Simulation summary

| Crystal | Symmetry | Case | Functional | Result |
|---|---|---|---|---|
| AlGaAs2 | P3m1, trigonal | +1.5% (0001) biaxial strain | r2SCAN | calculated lowest direct bandgap 0.996 eV |
| B2PSb | P-4m2, tetragonal | +3.38% shear, axes [110] and [001] | PBEsol | strain-induced change in total energy 6.635 meV per atom; shear stress τ 4.378 GPa |
| chalcopyrite AlCuTe2 | - | -3% (100) biaxial strain | r²SCAN+D3(BJ)-ATM | strain-induced change in total energy 12.39 meV per atom; average in-plane stress (tensile positive) -2.518 GPa |
| In7As5Sb2 | I-4m2, tetragonal | - | PBEsol | incompressibility 51 GPa |